Calculated properties

Ti3Fe4Ge (titanium iron germanide) (I4_1/amd, #141) by GGA-PBE => magnetization M 0.00 μ_B/atom
Mg2NbB6 (magnesium niobium boride) (P6/mmm, #191), NSP calculation by r²SCAN => formation enthalpy -0.41 eV atom⁻¹
lithium nickelate (LiNiO2) (P-1, #2) by r2SCAN+U+rVV10 (remark: the magnetic order is undecided) => max. atomic moment 1.18 Bohr magnetons, μ0M 0.36 T, energy gain of the FM state over the most stable alternative spin configuration 1 meV per magnetic atom
GdB2C (Pmma) by r²SCAN => magnetization M 0.00 μ_B/atom